DFT results

When tetragonal Na₅PbSb (No. 123) is calculated with the learned potential PET-MAD, the MLIP-only relaxed energy of the most stable alternative structure found minus that of the crystal is -44 meV per atom.

When trigonal KSnBiAs₂ (No. 156) is calculated with the learned potential PET-MAD, the MLIP-only relaxed energy of the most stable alternative structure found minus that of the crystal is -5 meV per atom.